Simulation summary

Compound	Symmetry	Case	Method	Result
La3Al2O7 (lanthanum aluminum oxide)	I4/mmm, #139	-	r²SCAN	CIELAB lightness 38; CIELAB a* 6; yellowness (b*) -8; C* value in CIELAB color space 10
La3Rh2Pt2Ge4 (lanthanum rhodium platinum germanide)	Immm, #71	-	r²SCAN	N(EF) 0.55 per eV per atom
Sc-Zr-Co compound Sc2ZrCo	P4/mmm, #123	-	r²SCAN	reflectance at a wavelength of 450 nm 50 %; reflectance at a wavelength of 550 nm 54 %; reflectance at a wavelength of 633 nm 51 %; reflectance at a wavelength of 650 nm 51 %
CuHfF6 (copper hafnium fluoride)	I4/mmm, #139	-	r2SCAN+U	average Cu Bader charge 1.54 e; average Hf Bader charge 2.94 e; average F Bader charge -0.75 e
C12H7N3OS	Cc	-	r2SCAN+rVV10	stiffness coefficient c44 4.9 GPa; stiffness coefficient c55 5.1 GPa; stiffness coefficient c66 6.0 GPa; stiffness coefficient c15 -0.7 GPa; stiffness coefficient c25 0.4 GPa; stiffness coefficient c35 1.5 GPa
LaScSb (lanthanum scandium antimonide)	I4/mmm, #139	121Sb Mössbauer spectroscopy	r2SCAN+rVV10	Sb isomer shift relative to InSb 1.69 mm/s; quadrupolar coupling constant at the Sb nucleus -0.74 mm/s; zz component of the Sb electric-field-gradient tensor in its principal axis system 1.68 ×10²¹ V/m²; electric field gradient asymmetry η at the antimony nucleus 0.00
Ca4Zn3Ga5	Pm	-	r²SCAN	Zn 3d orbital occupancy per atom 10; occupied Zn 3d band center relative to the Fermi level -7.36 eV; Ga 4s orbital occupancy per atom 1.4; occupied Ga 4s band center relative to the Fermi level -6.33 eV; Ga 4p orbital occupancy per atom 3.1; occupied Ga 4p band center relative to the Fermi level -2.23 eV
Cu-Al compound CuAl4	I4/m, #87	-	r²SCAN	volume-specific absorption cross-section σ_abs/V of a small sphere in H₂O (400–700 nm) 6.3 μm²/μm³; volume-specific absorption cross-section σ_abs/V of a small sphere in H₂O (700–1350 nm) 1.2 μm²/μm³
Ca2Pd3GaSi4 (calcium palladium gallium silicide)	P-4m2, #115	-	r²SCAN	cell volume per atom 17.5 Å^3/atom
Pt8Al2Ge (platinum aluminum germanide)	C2/m, #12	-	r²SCAN	N(EF) with SOC 0.37 per eV per atom
BrClIPu	Imm2, #44	-	r2SCAN+rVV10	Br quadrupolar coupling constant CQ (absolute value) 83.7 MHz; Br NQR frequency ν_NQR (highest line) 43.1 MHz; zz component of the Cl electric-field-gradient tensor in its principal axis system 5.29 ×10²¹ V/m²; electric field gradient asymmetry η at the chlorine nucleus 0.11; Cl quadrupolar coupling constant CQ (absolute value) 10.5 MHz; Cl NQR frequency ν_NQR (highest line) 5.24 MHz
BaMnGa2Ge (barium manganese gallium germanide)	P4/mmm, #123	-	r²SCAN	formation energy per atom -0.34 eV atom⁻¹
TaTeCl9	P-1	-	r2SCAN+rVV10	∂Eg/∂p -93.7 meV/GPa; computed change in band gap per unit volumetric strain 1.23 eV; computed change in the smallest direct energy gap per unit volumetric strain 0.99 eV; modulus of hydrostatic compression 13.1 GPa
C8H18N2O9	P2/c, #13	-	r2SCAN+rVV10	electron effective mass m* 4.90 m0
C7H11CuI2N2	C2/m	-	HSE	computed direct band gap 2.67 eV; computed band gap including spin-orbit coupling 2.55 eV; computed SOC-corrected minimum direct gap 2.56 eV
Ba2Pt4CuAs3 (barium platinum copper arsenide)	P-4m2, #115	-	r²SCAN	shortest Pt–As bond length 2.54 Å; shortest Pt–Cu bond length 2.54 Å; shortest Ba–Cu bond length 3.34 Å
BaIr4In2Ge4	I-42m	-	r²SCAN	electron effective mass m* 0.84 m0
chalcopyrite As2CdGe	-	-	r2SCAN+rVV10	energy separation between the two highest valence bands 0.15 eV
La2Pd4GeP3	P4mm	-	r²SCAN	first-neighbor distance r(P–P) 2.27 Å; shortest Ge–P bond length 2.38 Å; shortest Pd–P bond length 2.48 Å; shortest La–P bond length 3.19 Å
Ta-Mn compound Ta4Mn	I4/m, #87	-	r²SCAN	stiffness coefficient c16 8.4 GPa
NaLuTe2 (sodium lutetium telluride)	R-3m, #166	-	r2SCAN+rVV10	effective mass of conduction electrons within the a–b plane 0.38 m0; me* along c 0.70 m0
Rb2Np3RuO12	R-3m	-	r²SCAN	cell volume per atom 17.3 Å^3/atom
C20H20F6O4PS8	P-1, #2	-	r2SCAN+rVV10	reflectance at a wavelength of 450 nm 16 %; reflectance at a wavelength of 550 nm 11 %; reflectance at a wavelength of 633 nm 8 %; reflectance at a wavelength of 650 nm 7 %
C16H13ClO2S	P-1, #2	-	r2SCAN+rVV10 shifted to the HSE06 gap	threshold energy for direct absorption of 1 per micrometer 3.53 eV; computed absorption edge offset above Eg 0.05 eV; threshold energy for direct absorption of 10 per micrometer 3.60 eV; direct absorption coefficient at 589 nm 0.00 per μm; ideal solar cell efficiency η (thickness L = 0.5 μm, direct absorption) 1.2 %
Na3Tl3IrO8 (sodium thallium iridium oxide)	R-3m, #166	-	r²SCAN	plasma frequency 1.39 eV; Fermi velocity vF (rms) 2.02 ×10⁵ m/s; ρλ 53.2 ×10⁻¹⁶ Ω m²; minimum plasma energy ħω_p 0.19 eV; max. plasma freq. 1.69 eV; product of resistivity and electron mean free path along the most favourable axis 35.7 ×10⁻¹⁶ Ω m²
C15H10ClNO2	P-1, #2	-	r2SCAN+rVV10	∂Eg/∂p -126 meV/GPa; computed change in band gap per unit volumetric strain 1.70 eV; computed change in the smallest direct energy gap per unit volumetric strain 1.71 eV; modulus of hydrostatic compression 13.5 GPa
TiAgZn4	P6/mmm	-	r²SCAN	logarithmic volume derivative of the magnetic moment 5.42; modulus of hydrostatic compression 101 GPa
Rb3Ca2HgF9 (rubidium calcium mercury fluoride)	P-3m1, #164	-	r²SCAN	energy separation between the two highest valence bands 0.00 eV
Ni3P2	C2/m	-	r²SCAN	Ni 3d orbital occupancy per atom 8.8; occupied Ni 3d band center relative to the Fermi level -2.64 eV; P 3p orbital occupancy per atom 3.7; occupied P 3p band center relative to the Fermi level -5.60 eV
Zr3Fe5P4 (zirconium iron phosphide)	Pm, #6	-	r²SCAN	formation energy per atom -0.81 eV atom⁻¹
RbEu2I5 (rubidium europium iodide)	P21/c, #14	-	r2SCAN+rVV10	absolute difference between majority- and minority-spin VBM energies 2.44 eV; opposite-spin CBM relative to the overall CBM 0.43 eV
MgAu2Ga	P63/mmc	-	r²SCAN	computed band-gap energy 0.00 eV